DFT results

[RPBE] Ag, vacancy-assisted diffusion of substitutional manganese on silver sites, path: the lowest for long-range travel: migration barrier = 0.56 eV